Calculated properties

compound & symmetry & method & mean distance from the Cr site to its 7 nearest neighbours [Å] \\
\hline
CrCo2NiB4 & Pm & GGA-PBEsol & 2.141 \\